Simulation summary

a-Si3N4 with an areal density of 4.3 per nm² for NH2 and 4.3 per nm² for NH, reaction N-H* + Ru(C6H6)(chd) → N-Ru(C6H6)(chd·H)* (Ru(C6H6)(chd) = (benzene)(1,3-cyclohexadiene)ruthenium) at a full inhibitor layer of acetic acid (bound by AcOH + NH2* → C2H3O2* + NH3; 4.3 per nm²), 1.16 nm² cell
functional: optB88-vdW//r²SCAN+rVV10
remark: not checked against measurements; a spectator ligand has slipped on or left its metal; its edge-sharing tetrahedra may be unusually reactive; one patch of a glass that a learned potential made; the slab has a lower form
transition-state energy (relative to the separated reactants): 0.99 eV
activation barrier (from the adsorbed state): 2.01 eV
shift of the transition-state energy by the inhibitor (inhibited less uninhibited surface, each at its best site): 0.40 eV
reaction energy (from the separated reactants to the adsorbed products): 0.64 eV

reaction Ir(EtCp)(cod)(g) + 15/2 N2H4(g) → Ir(s) + 15 HCN(g) + 18 H2(g), cod: 1,5-cyclooctadiene
functional: ωB97M(2) with measured sublimation enthalpies
remark: the same calculation in ωB97M-V missed its lab check
reaction enthalpy at 298 K: 12.94 eV

amorphous phase of In-Ga-Zn-O with 1:2:1 cation stoichiometry, O atom (bonded to 1 Ga and 3 Zn at 1.91 to 2.10 Å), defect-free, quenched sample 2
functional: r²SCAN with semicore states
remark: such values missed their lab check; a learned potential made the glass
quadrupole coupling C_Q of ¹⁷O: -3.95 MHz

amorphous phase of In-Ga-Zn-O with 2:1:2 cation stoichiometry, In atom (neighbours O at 2.04, 2.13, 2.14, 2.17 and 2.33 Å; nearest metal Ga at 3.22 Å; 5.02 Å from the defect) at an O vacancy (charge +1; the missing O was bonded to 1 In and 2 Ga; nearest metals Ga at 1.7 Å, Ga at 1.9 Å, In at 2.6 Å, Ga at 3.1 Å and Zn at 3.4 Å)
functional: LAK on r²SCAN geometries
remark: not checked against measurements; a learned potential made the glass; the isotropic part lacks core polarization; this form is never the stable one in HSE06
isotropic ¹¹⁵In hyperfine coupling: 51.5 MHz
principal ¹¹⁵In hyperfine value (smallest in size): 48.0 MHz
principal ¹¹⁵In hyperfine value (middle in size): 48.1 MHz
principal ¹¹⁵In hyperfine value (largest in size): 58.5 MHz

gas-phase dissociative electron attachment e⁻ + HiPr-fmd → iPr-fmd⁻ + H, parent molecule: N,N'-diisopropylformamidine
functional: B2GP-PLYP-D3(BJ)//ωB97X-D3(BJ)
remark: not checked against measurements
thermochemical threshold energy at 0 K: 2.05 eV

O-vacancy defect near the interface of an amorphous SiO2 film on amorphous InGaZnO4 (model #2), 1.2 Å into the amorphous InGaZnO4 from interface 1, total charge 0, reaction: the O vacancy + H2 → 2 H on its cations
functional: r²SCAN + transition-state theory with a kT/h prefactor
remark: one path at one site in one model; not checked against measurements
log10 of the zero-point-corrected forward rate per second (at 125 °C): -0.1
log10 of the zero-point-corrected forward rate per second (at 400 °C): 5.4

the gas-phase reaction ZrMe2 → ZrMe + Me
functional: r²SCAN-D4//PBE0-D3(BJ)
remark: not checked against measurements; a ground state's spin is unsure
bond dissociation enthalpy at 298 K: 285.3 kJ/mol

amorphous InGaZnO4 of low density (4.75 g/cm³), Ga atom (neighbours O at 1.82, 1.83 and 1.90 Å; nearest metal In at 2.99 Å; 1.85 Å from the defect) at an O vacancy (charge +1; the missing O was bonded to 1 In and 1 Ga; nearest metals Ga at 1.9 Å, In at 1.9 Å, In at 3.2 Å, Zn at 3.5 Å and Zn at 3.9 Å)
functional: HSE06 on r²SCAN geometries
remark: not checked against measurements; a learned potential made the glass; this method's Ga and In couplings were 30 to 70% too small in two measured radicals; the isotropic part lacks core polarization; this form is never the stable one in HSE06
isotropic ⁶⁹Ga hyperfine coupling: 984 MHz
principal ⁶⁹Ga hyperfine value (smallest in size): 929 MHz
principal ⁶⁹Ga hyperfine value (middle in size): 930 MHz
principal ⁶⁹Ga hyperfine value (largest in size): 1093 MHz

the gas-phase dissociative ionization e⁻ + LaH(OMe)2 → LaH(OMe)⁺ + OCH3 + 2 e⁻
functional: B2GP-PLYP-D3(BJ)//ωB97X-D3(BJ)
remark: not checked against measurements
thermochemical threshold energy at 0 K: 9.94 eV

monoclinic HfO2 in P21/c, Os on Hf's site, net spin 2 μB at charge 0 and 1 μB at charge -1
functional: r²SCAN
remark: such barriers missed their lab check, and real ones can be far lower
classical capture barrier from the configuration-coordinate curves (electron capture at charge 0): 0.32 eV
Marcus capture barrier (electron capture at charge 0): 0.29 eV

pseudomorphic tantalum on molybdenum (110)
functional: r²SCAN+rVV10
remark: this method missed its lab check on wetting
energy per atom to add monolayer 1 from the unstrained bulk metal (negative if it wets): -0.26 eV
energy per atom to add monolayer 2 from the unstrained bulk metal: -0.04 eV
energy per atom to add monolayer 3 from the unstrained bulk metal: 0.09 eV
change in surface energy from the first monolayer, against the bulk metal: -0.60 J/m²
binding energy per atom of the first monolayer against free atoms (positive if bound): 8.57 eV
energy per atom to bury the first monolayer under the substrate's top layer: -0.02 eV

clean rutile TiO2(110) surface, surface Ti atom (bonded to 6 O; 1.1 Å below the surface's top heavy atom; one of 6 alike)
functional: PBEsol ΔSCF on r²SCAN+rVV10 geometries
remark: less sure for a transition metal in a compound
core-level Ti 2p3/2 binding-energy shift (relative to the substrate's own line): -0.48 eV

wurtzite-type ZnO(10-10), clean surface, etch step *OH + *OH → *O + H2O(g) (H2O forming from OH and a neighbouring OH; once the site has reacted with 2 HCl), 1.34 nm² cell
functional: ωB97M-V//r²SCAN+rVV10
remark: not checked against measurements; the initial surface may have a lower form
activation barrier: 2.10 eV
reverse barrier (from the adsorbed products): 0.92 eV

reaction Ru(CH2CHCHCH2)(PhEt)* + O* → Ru(cyclo[C(CHCH3)CHCHCHCHCH])(CH2CHCHCH2)* + OH* on Ru(10-11), PhEt: ethylbenzene
functional: harmonic transition-state theory on optB88-vdW//rev-vdW-DF2
remark: the same calculation in rev-vdW-DF2 missed its lab check on barriers; a bond is so stretched that an adsorbate may be little more than its pieces; the barrier may be far too high, as the path may not begin at the reactant's lowest pose
log10 of the backward rate constant in s⁻¹ (300 °C, per site at unit coverages): 0.3

Cu3Au-type Ir3V
functional: r²SCAN
remark: not checked against measurements
share of the projected density of states at the Fermi level (V s orbitals): 1 %
share of the projected density of states at the Fermi level (V p orbitals): 1 %
share of the projected density of states at the Fermi level (V d orbitals): 35 %
share of the projected density of states at the Fermi level (Ir s orbitals): 2 %
share of the projected density of states at the Fermi level (Ir p orbitals): 3 %
share of the projected density of states at the Fermi level (Ir d orbitals): 59 %

the gas-phase dissociation CoF(OH) → Co(OH) + F
functional: B2GP-PLYP-D3(BJ)//ωB97X-D3(BJ)
remark: not checked against measurements; an electronic state is unsure
bond dissociation energy at 0 K: 5.53 eV